First-principles data

crystal, case, theory, remark, shortest Ti-Ti distance in the cluster [Å], shortest adsorbate–H(surface) distance [Å], sum of the Bader charges of the cluster atoms [e], net Hirshfeld spin moment of the cluster [Bohr magnetons], cluster–substrate binding energy excluding the relaxation of the detached cluster (positive = bound) [eV]
"3-atom Ti cluster on the β-Si₃N₄(101̄0) surface with NH₂ and NH groups at 4.5 and 4.5 per nm², respectively", most favorable stacked or standing-up configuration, r2SCAN+rVV10, may include a change of the surface itself, 2.25, 2.11, 0.50, 5.4, 3.52